First-principles data

* amorphous SiO2 surface carrying 4.1 × 10¹⁴ OH/cm², band of the antisymmetric C-H stretch of CH3 bonded to C (2 modes per cell) at the reacting site after the step (O)2Hf(NEtMe)2* + H2O → (O)2Hf(NEtMe)(OH)* + HNEtMe (earlier: Hf(NEtMe)4 binds at O-H and loses NEtMe as HNEtMe, then the grafted group loses NEtMe as HNEtMe to another O-H), 1.5 nm² supercell: DFT (PBEsol) (remark: one small patch, and a learned potential made the glass; the product may have lower forms) avg. bond length (stretching bonds) 1.103 Å